Simulation summary

According to r²SCAN, ScAgSe2 [P212121] has a mean electron effective mass of 1.47 electron masses.

At the SCAN level, SrPbZr2O6 [P4/mmm] (remark: doubtful) shows a mean electron effective mass of 0.82 electron masses.

At the PBE level, ordered Ti0.25Zr0.75O2 [#139] (remark: doubtful) shows a mean electron effective mass of 1.70 electron masses.

At the PBE level, ordered Hf0.25Zr0.75O2 [#21] shows a mean electron effective mass of 0.64 electron masses.

According to PBEsol, ordered InGa0.5Al0.5O3 [#8] (shear strain of +4.5% between the [001] and [010] directions) has a mean electron effective mass of 0.23 electron masses.

According to r²SCAN, AgCuCl2 [P3m1] has a mean electron effective mass of 0.26 electron masses.

At the r²SCAN level, CsPbI2Br perovskite [#123] shows a mean electron effective mass of 0.19 electron masses.

At the PBE level, HfSiO4 [#20] shows a mean electron effective mass of 0.66 electron masses.

According to PBEsol, zinc blende CdS ((110) biaxial strain, ε = +0.75%) has a mean electron effective mass of 0.11 electron masses. In experiments on unstrained CdS (P63mc), the electron mass is 0.2 m_e (300 K).

According to PBEsol, B-Ta2O5 has a mean electron effective mass of 1.80 electron masses.

According to PBE, lead tin zirconium oxide (PbSnZr2O6) [#123] (remark: doubtful) has a mean electron effective mass of 0.26 electron masses.

According to LDA, TiO2 [P42/nmc] (at 8 GPa) has a mean electron effective mass of 0.65 electron masses. Experimentally, TiO2 (anatase, I41/amd) at ambient pressure has an electron mass of 1 m_e (single crystal).

According to PBEsol, GeHf2N4 [P21/m] (remark: doubtful) has a mean electron effective mass of 0.44 electron masses.

According to SCAN, ZnGa2S4 [I-4] (on the lattice of ZnGa2Se4) has a mean electron effective mass of 0.23 electron masses.

According to r²SCAN, YScAlInN4 [#8] (uniaxially strained by +1.2% along [001]) has a mean electron effective mass of 0.46 electron masses.

At the AM05 level, In5Ga3Se8 [C2] shows a mean electron effective mass of 0.33 electron masses.

At the PBEsol level, K3NaS2O8 [P-3m1] (at 5 GPa) shows a mean electron effective mass of 0.51 electron masses.

At the LDA level, Rb2TeCl3I3 [#160] shows a mean electron effective mass of 0.45 electron masses.

According to PBE, CuGaSSe [#9] ((100) biaxial strain, ε = +2.4%) (remark: doubtful: the gap is so narrow that the bands may be inverted) has a mean electron effective mass of 0.08 electron masses.

At the LDA level, Zr2N2S [#194] shows a mean electron effective mass of 0.42 electron masses.

At the GLLB-SC level, ordered W0.25Mo0.75S0.75Te1.25 [#6] (remark: doubtful) shows a mean electron effective mass of 0.72 electron masses.

At the PBEsol level, Ca2TiGeN4 [I-4] (-1% biaxial strain in the (001) plane) shows a mean electron effective mass of 0.99 electron masses.

At the GLLB-SC level, an ultrathin sheet of ZrSSe shows a mean electron effective mass of 0.50 electron masses.

At the WC level, ScSbSTe2 [#160] (in the InSbSTe2 lattice) shows a mean electron effective mass of 0.33 electron masses.

At the PBEsol level, ordered Ge0.25Si0.75O2 [#12] ((100) biaxial strain, ε = +1.5%) shows a mean electron effective mass of 0.42 electron masses.

According to AM05, ordered Si2.5Ge0.5N4 [#6] ((100) biaxial strain, ε = -0.8%) has a mean electron effective mass of 0.73 electron masses.

At the vdW-DF-cx level, indium aluminum oxide (InAlO3) [#155] shows a mean electron effective mass of 0.24 electron masses.

According to PBEsol, ordered Cd0.2Zn0.8S [#160] has a mean electron effective mass of 0.16 electron masses.

At the PBEsol level, LiAgP2Se6 [#5] shows a mean electron effective mass of 0.51 electron masses.

At the GLLB-SC level, ordered ScIn0.5Ga0.5Se3 [#146] (+2% (0001) biaxial strain, out-of-plane dimension fixed) shows a mean electron effective mass of 0.48 electron masses.

According to PBEsol, ceria (CeO2) [#225] ((111) biaxial strain, ε = -2%) (remark: doubtful) has a mean electron effective mass of 3.30 electron masses.

According to PBE+D3(BJ), gallium aluminum arsenide (Ga2AlAs3) [#115] has a mean electron effective mass of 0.06 electron masses.